Calculated properties

formula, system, method, undoped Seebeck coefficient at 300 K (scattering rate proportional to the DOS) [μV K⁻¹]
Heusler Ru2TiSn, temperature: 300, scattering in proportion to the density of states in r2SCAN with spin-orbit coupling, 246